| formula | space group | method | work function [eV] |
|---|---|---|---|
| (011)-oriented As1 Rh2 Sn1 surface | P21/c, #14 | DFT-r2SCAN | 4.78 |